crystal	space group	method	result
Zr4GeP	P4/mcc	DFT (r2SCAN)	average Bader volume per Zr atom 18.3 Å^3; average Bader volume per Ge atom 21.9 Å^3; average Bader volume per P atom 20.3 Å^3
Ba$_{2}$Hg intermetallic	I4/mmm, #139	r²SCAN+rVV10	shear modulus G 9.5 GPa; modulus of elasticity 24.1 GPa; transverse contraction ratio 0.27; ρ$_{calc}$ 5.95 g/cm^3; bulk modulus B 17.4 GPa; universal elastic anisotropy (A$_{U}$) 0.40
C$_{10}$H$_{8}$Cl$_{2}$N$_{2}$S$_{2}$Si	P$\bar{1}$, #2	r²SCAN+rVV10	energy offset between the first and second valence bands 0.01 eV
ordered WTe$_{0.5}$Se$_{0.5}$S	P3m1, #156	r²SCAN+rVV10	W 5d PDOS per atom integrated over occupied states 5.0; barycentre of the filled part of the W 5d band referenced to the valence band edge E$_{v}$ -3.83 eV; Te 5s PDOS per atom integrated over occupied states 1.8; barycentre of the filled part of the Te 5s band referenced to the valence band edge E$_{v}$ -11.59 eV; Te 5p PDOS per atom integrated over occupied states 4.1; barycentre of the filled part of the Te 5p band referenced to the valence band edge E$_{v}$ -3.65 eV
AgMn(IO$_{3}$)$_{3}$	P$\bar{1}$, #2	r²SCAN+rVV10	hole mass 3° off the c-axis 14 mₑ
CrP$_{2}$O$_{7}$	P2$_{1}$/c, #14	r²SCAN+U	valence-band effective DOS at room temperature 2.4e+20 per cm³; energy separation to the next valence band of the same spin 0.00 eV; separation of the valence-band edges of the two spin channels 0.68 eV
Na2NiFeF7	Imma	r²SCAN+U	∂E$_{g}$/∂p -40.4 meV/GPa; computed band-gap deformation potential dE_g/d ln V 2.65 eV; computed volume deformation potential of the minimum direct band gap 2.65 eV; volume scaling exponent of the magnetic moment 0.03; bulk modulus B 65.6 GPa
Na4FeSbO6	C2	r²SCAN+U	net spin moment 0.00 Bohr magnetons per atom
Ce$_{6}$Mg$_{23}$C (cerium magnesium carbide)	Fm$\bar{3}$m, #225	DFT (r2SCAN)	net spin moment 0.24 Bohr magnetons per atom
LaPd$_{2}$Au intermetallic	P4/mmm, #123	DFT (r2SCAN)	plasma frequency ω$_{p}$ 3.82 eV; rms electron group velocity at E$_{F}$ 6.90 ×10⁵ m/s; ρλ 25.6 ×10⁻¹⁶ Ω m²; ω$_{p}$,min 3.82 eV; largest intraband plasma frequency 3.84 eV; resistivity scaling figure of merit ρλ for the best axis 25.3 ×10⁻¹⁶ Ω m²
C$_{20}$H$_{30}$Cl$_{2}$O$_{2}$P$_{2}$Pt	P$\bar{1}$, #2	r²SCAN+rVV10	elastic tensor component C$_{45}$ 1.2 GPa; elastic tensor component C$_{46}$ 1.0 GPa; elastic tensor component C$_{56}$ 1.2 GPa
In2ZrSe3	P21/m	hybrid DFT (HSE06)	computed band-gap energy 0.37 eV
Ru$_{4}$PdGa$_{5}$ intermetallic	P4/mmm, #123	DFT (r2SCAN)	position of the reflectivity dip 630 nm; reflectance at the dip 36 %
Ba$_{2}$CuAuSb$_{2}$ (barium copper gold antimonide)	P$\bar{6}$m2, #187	r²SCAN+rVV10	Ba 5p PDOS per atom integrated over occupied states 6.0; centre of gravity of the occupied Ba 5p states with respect to the Fermi energy -14.16 eV; Cu 3d PDOS per atom integrated over occupied states 9.9; centre of gravity of the occupied Cu 3d states with respect to the Fermi energy -3.07 eV; Au 5d PDOS per atom integrated over occupied states 9.8; centre of gravity of the occupied Au 5d states with respect to the Fermi energy -5.18 eV
V$_{3}$Ni$_{4}$Pt intermetallic	I4/mmm, #139	DFT (r2SCAN)	g(E$_{F}$) 0.91 per eV per atom
KYbFeO$_{3}$ (potassium ytterbium iron oxide)	Cmcm, #63	r²SCAN+U	energy above the convex hull 154 meV atom⁻¹; ρ$_{calc}$ 5.29 g/cm^3
MgNiSn intermetallic	P4/nmm, #129	DFT (r2SCAN)	real dielectric function ε$_{1}$(633 nm) -3.4; Im(ε) at 633 nm 7.8
YAg$_{2}$Zn$_{10}$ intermetallic	Fmmm, #69	DFT (r2SCAN)	Y-site V$_{zz}$ 1.76 ×10²¹ V/m²; asymmetry parameter of the electric field gradient at Y 0.78; Ag-site V$_{zz}$ 4.90 ×10²¹ V/m²; asymmetry parameter of the electric field gradient at Ag 0.47
Sc$_{4}$MgCu$_{5}$ intermetallic	P4/mmm, #123	DFT (r2SCAN)	g(E$_{F}$) 0.62 per eV per atom
PdRh$_{3}$Te$_{6}$ (palladium rhodium telluride)	R3, #146	DFT (r2SCAN)	Bader partial charge averaged over Pd sites -0.13 e; Bader partial charge averaged over Rh sites -0.16 e; Bader partial charge averaged over Te sites 0.10 e
GdAgW$_{2}$O$_{8}$ (gadolinium silver tungsten oxide)	C2/m, #12	DFT (r2SCAN)	electron effective mass 2.10 mₑ
Rb$_{2}$CeSc$_{2}$Se$_{6}$ (rubidium cerium scandium selenide)	C2/m, #12	r²SCAN+rVV10	Rb-site V$_{zz}$ -5.47 ×10²¹ V/m²; asymmetry parameter of the electric field gradient at Rb 0.08; absolute value of the nuclear quadrupole coupling constant of rubidium 17.7 MHz; maximum rubidium nuclear quadrupole resonance (NQR) frequency 8.84 MHz; Ce-site V$_{zz}$ 5.45 ×10²¹ V/m²; asymmetry parameter of the electric field gradient at Ce 0.01
Hf2MoNi	Fm-3m	DFT (r2SCAN)	imaginary dielectric function ε$_{2}$ (interband only) at 0.5 eV 85; imaginary dielectric function ε$_{2}$ (interband only) at 0.75 eV 74; imaginary dielectric function ε$_{2}$ (interband only) at 1 eV 72; imaginary dielectric function ε$_{2}$ (interband only) at 1.25 eV 48; imaginary dielectric function ε$_{2}$ (interband only) at 1.5 eV 33; imaginary dielectric function ε$_{2}$ (interband only) at 2 eV 18
Ni$_{2}$ZnGa$_{4}$ intermetallic	R$\bar{3}$m, #166	DFT (r2SCAN)	spectral width of the hyperbolic regime 0.00 eV; absorptive part ε$_{2}$ of the interband dielectric function averaged from 800 to 2500 nm 43